Computed values

GdAtBr2 (C2/m)
functional: r2SCAN+rVV10
magnetic moment: 0.00 μB/atom